Calculated properties

At the r2SCAN+rVV10//rev-vdW-DF2 level, the loss of one N atom from adsorbed CCN to the Rh(211) surface, leaving C2* and N* (remark: not checked against measurements; the slab's lower magnetic state isn't used) shows an energy of reaction with all species adsorbed separately of -0.71 eV.

According to r2SCAN+rVV10//rev-vdW-DF2, the decomposition of chemisorbed or physisorbed (CH₃)₃CNH₂ to surface-bound (CH₃)₃CNH and H on N/Ti-terminated TiN(100) (remark: not checked against measurements) has an energy of reaction with all species adsorbed separately of 0.51 eV.

According to rev-vdW-DF2//r2SCAN+rVV10, the reaction [C5H7O2]* + MoCl5 → Cl* + [C5H7O2]MoCl4* at a full inhibitor layer of acetylacetone (enol) (bound by Hacac + OH* → C5H7O2* + H2O; 3.1 per nm²), less one molecule per cell, on a-Ta₂O₅ with a surface OH coverage of 4.7 per nm² (simulation cell cross-section 1.27 nm²) (remark: not checked against measurements; in the adsorbed product the ligand only bridges to the surface; one patch of a glass that a learned potential made; the slab has a lower form) has a ΔE, separated reactants → adsorbed products of -0.76 eV.

According to r2SCAN+rVV10, the reaction CH2CH(CH3)2* → H* + CH2C(CH3)2(g) (β-hydride elimination; the group's β H atom goes to the Si atom that bore the alkyl) at the two atoms of one dimer (Si-CH2CH(CH3)2 and Si-H) on otherwise H-covered Si(001)-2×1 (2.36 nm² cell) (remark: not checked against measurements) has a reaction energy to the separated products of 1.48 eV, a reaction energy (to the adsorbed products, before desorption) of 1.29 eV and a volatile by-product desorption energy of 0.19 eV.

According to r2SCAN+rVV10, the etch step *AlF2 + *F → AlF3(g) (the Al is an adatom, and takes F from the terrace) on NiAl(110) with 1.1 fluorine atoms per square nanometre on the terrace (0.92 nm^2 surface supercell) (remark: not checked against measurements; another form of the site takes a further ligand with no barrier) has a reaction energy to the separated products of 1.33 eV, a ΔEr for forming the adsorbed products, before they desorb of -0.16 eV and a reaction energy to the adsorbed product in its lowest form found of -0.85 eV.

According to rev-vdW-DF2, the elementary step Sc(CH₃C(CH₂)CH₃)Cl₂* → ScCl₂* + CH₃C(CH₂)CH₃* over Al–Sc-terminated Al₃Sc(111) (remark: this method puts whole depositions too far uphill) has an energy of reaction with all species adsorbed separately of 0.41 eV.

According to r2SCAN+rVV10, the reaction Si-C + NH3 → Si-NH2 + H-C of one molecule with one Si-C bond in non-crystalline SiCN hydrogenated to 21 at.% H (cell formula Si₄₆N₃₂C₂₆H₂₈) (3-bond average, typical sites) (remark: this method missed its lab check on reaction energies; the glass is a bond-switching model; this glass's gap and easiest reactions may be those of defects; many such bonds gave no path) has an E(product) − E(empty glass) − E(free molecule) of 0.43 eV.

At the optB88-vdW//rev-vdW-DF2 level, the loss of one H atom from adsorbed CHCCHCHCC to the Mo(111) surface, leaving CCCHCHCC* and H* (remark: not checked against measurements) shows an energy of reaction with all species adsorbed separately of -0.22 eV.

According to r2SCAN+rVV10//rev-vdW-DF2, Al(CH₃CH(CH₂)CH₃)3* + CuI* → Al(CH₃CH(CH₂)CH₃)3I* + Cu* on the Al-terminated θ-CuAl₂(001) surface (remark: this method puts whole depositions too far uphill; the surface itself rearranges) has an energy of reaction with all species adsorbed separately of 0.27 eV.

According to r2SCAN+rVV10//rev-vdW-DF2, the reaction SiCl2I* → SiCl2* + I* on Ni-terminated δ-Ni2Si(100) (axes b < a < c) (remark: not checked against measurements; a bond is so stretched that an adsorbate may be little more than its pieces) has an energy of reaction with all species adsorbed separately of -0.50 eV.

At the r2SCAN+rVV10 level, the reaction [C2H3N3]* + Mo(CO)6 → [C2H3N3]Mo(CO)5* + CO at a full inhibitor layer of 1,2,4-triazole (bound by triazole → C2H3N3*; 2.7 per nm²) on clean W(110) surface (simulation cell cross-section 1.48 nm²) (remark: not checked against measurements) shows a ΔE, separated reactants → adsorbed products of -1.77 eV and a ΔE, separated reactants → separated products of 0.04 eV.

At the r2SCAN+rVV10 level, the reaction AlMe2(OiPr) → AlMe(OiPr)* + Me* (AlMe2(OiPr) = isopropoxodimethylaluminium) at a full inhibitor layer of acetic acid (bound by AcOH → C2H3O2* + ½ H2; 7.6 per nm²), less one molecule per cell, on clean Ru(0001) surface (simulation cell cross-section 1.57 nm²) (remark: not checked against measurements) shows a ΔE, separated reactants → adsorbed products of -1.84 eV.

According to optB88-vdW//r2SCAN+rVV10, the reaction O-H* + HfCp(OMe)3 → O-Hf(OMe)3* + CpH (HfCp(OMe)3 = (cyclopentadienyl)trimethoxohafnium) on model native oxide of Mo: a-MoO₃, 4.1 OH nm⁻² (simulation cell cross-section 1.46 nm²) (remark: not checked against measurements; one patch of a glass that a learned potential made) has a ΔE, separated reactants → adsorbed products of -1.66 eV, a ΔE, separated reactants → separated products of -1.33 eV and an energy required to desorb the gaseous product of 0.33 eV.

According to r2SCAN+rVV10, the reaction PH2* + H* → PH* + H2(g) (elimination from an adsorbed fragment; the group's H leaves with the other site's H, and its P atom bonds to that site) at neighbouring atoms of two dimers in one row (Ge-PH2 and Ge-H) on otherwise H-covered Si(001) with a (2×1) reconstruction (periodic surface cell, 2.36 nm²) (remark: not checked against measurements) has a reaction energy to the separated products of 1.40 eV, a reaction energy, final state = products on the surface before desorption of 1.35 eV and an energy of desorption of the gaseous product of 0.05 eV.

At the optB88-vdW//rev-vdW-DF2 level, the reaction cyclo[C(CH2CH3)CH2CH2CH2CH2]* → cyclo[C(CH2CH3)CH2CH2CH2CH]* + H* on Ir(111) (remark: not checked against measurements) shows an energy of reaction with all species adsorbed separately of -0.44 eV.

At the r2SCAN+rVV10 level, the etch step *Zn + *OH + HBr(g) → *Zn-Br + H2O(g) (HBr turning OH into H2O) on hydroxylated wurtzite ZnO(0001), with 5.6 bridging OH per nm² (1.08 nm² cell) (remark: not checked against measurements; the polar slab has an unscreened field) shows an E(separated products) − E(separated reactants) of -1.22 eV, a reaction energy from separated reactants to separated products at the most favorable site found of -1.43 eV and an energy of reaction from infinitely separated reactants to surface-bound products prior to desorption of -2.40 eV.

At the r2SCAN+rVV10//rev-vdW-DF2 level, the decomposition of chemisorbed or physisorbed SiHCH₃ to surface-bound SiCH₃ and H on Co/Si-terminated CoSi₂(110) (remark: not checked against measurements) shows an energy of reaction with all species adsorbed separately of -0.48 eV.

According to rev-vdW-DF2 on r2SCAN+rVV10 geometries, the reaction Si-O + H2O → Si-OH + H-O of one molecule with one Si-O bond in low-density amorphous form of SiO₂ (at one Si–O–Si bridge of 160° chosen for a low-energy transition state and product, scissile bond 1.63 Å, 4 O around the attacked Si, 2 Si around the leaving O) (remark: the same calculation in r2SCAN+rVV10 missed its lab check on reaction energies; the glass is a bond-switching model) has an E(product) − E(empty glass) − E(free molecule) of -0.45 eV.

At the HSE06-D3(BJ)//r2SCAN+rVV10 level, the reaction O-H* + MoCl5 → O-MoCl4* + HCl at a full inhibitor layer of acetylacetone (enol) (bound by Hacac + OH* → C5H7O2* + H2O; 2.8 per nm²), less one molecule per cell, on Cu₂O(100) with a bridging OH density of 5.6 nm⁻², as a model of the native oxide on Cu (simulation cell cross-section 1.43 nm²) (remark: not checked against measurements; its electronic state is in doubt) shows a ΔE, separated reactants → separated products of -1.73 eV.

According to rev-vdW-DF2, the surface reaction CHOH_ads → CH_ads + OH_ads on C54 TiSi₂(111), Si termination (remark: not checked against measurements) has an energy of reaction with all species adsorbed separately of -1.58 eV.

According to optB88-vdW//rev-vdW-DF2, the decomposition of chemisorbed or physisorbed AlH(CH₃) to surface-bound Al(CH₃) and H on Al/Ir-terminated IrAl(110) (remark: this method puts whole depositions too far uphill; a bond is so stretched that an adsorbate may be little more than its pieces) has an energy of reaction with all species adsorbed separately of -0.09 eV.

According to rev-vdW-DF2//r2SCAN+rVV10, the reaction C4H7O2* + H* → nPrCOOH at a full inhibitor layer of butanoic acid (bound by nPrCOOH + NH2* → C4H7O2* + NH3; 4.3 per nm²) on amorphous Si3N4 with 4.3 NH2 and 4.3 NH per nm² (1.16 nm² cell) (remark: r2SCAN+rVV10 missed its lab check on layers' densities and losses; its edge-sharing tetrahedra may be unusually reactive; one patch of a glass that a learned potential made; the slab has a lower form) has a heat of reaction at the DFT energy level (ΔE), to adsorbed products of 2.43 eV, a reaction energy to the separated products of 4.08 eV and an energy required to desorb the gaseous product of 1.65 eV.

According to rev-vdW-DF2, the reaction COH* → OH* + C* on Si-terminated tetragonal WSi2(112) (remark: not checked against measurements; the surface itself rearranges) has an energy of reaction with all species adsorbed separately of -1.12 eV.

At the optB88-vdW//r2SCAN+rVV10 level, the reaction Hf(OiPr)4 → C12H27HfO4* + H* (by C-H scission; Hf(OiPr)4 = tetraisopropoxohafnium) at a full inhibitor layer of aniline (bound by aniline → C6H6N* + ½ H2; 5.4 per nm²) on clean Cu(111) surface (simulation cell cross-section 1.48 nm²) (remark: not checked against measurements; a surface atom is drawn up, over an unknown barrier; the inhibitors move aside, over an unknown barrier) shows a ΔE, separated reactants → adsorbed products of 0.96 eV.